Computed values

At the HSE06 level, a neutral hydrogen interstitial defect in ScAgGa in P31m, trigonal (simulation box of 27 atoms) shows a near-Fermi-level density of states (DOS, window half-width ≈ 0.4 eV) of 0.321 states/eV per atom.
At the PET-OMat-S (machine-learned potential) level, Zn substituting for Au in Pd2AuIn in P4/mmm (1 in 8) shows a substitution energy of -0.2 eV.
According to r2SCAN, hexagonal perovskite rubidium cobalt trichloride (11-20) in P63/mmc, hexagonal (6.9 Å thick film) has a net magnetization of 0.6 μB per atom.
At the HSE06 level, the (110) surface of InAu2Sb in P4/mmm (8.4 Å film) (remark: doubtful: it includes the strain energy of another functional's geometry) shows a surface energy per unit area of 0.3 J/m^2.
At the SevenNet-l3i5 (machine-learned potential) level, Ti3Mo5 in C2/m shows a cell volume per atom of 16 Å³ per atom.
According to SCAN+rVV10, RuBiSb (010) in P21/c, monoclinic (10.2 Å thick film) (remark: doubtful: it includes the strain energy of another functional's geometry) has a surface energy per unit area of 1.3 J/m^2.
At the HISS level, Pt5Ni (10-10) in P-62m, hexagonal (4.1 Å thick film) shows a near-Fermi-level density of states (DOS, window half-width ≈ 0.2 eV) of 0.347 states/eV per atom, a degree of spin polarisation around EF of -29.82 % and a highest spin magnetic moment among all atomic sites of 1.018 Bohr magnetons.
At the PBEsol level, Ti4Ru5Sn in P4/mmm, tetragonal shows a bulk modulus B0 of 230 GPa.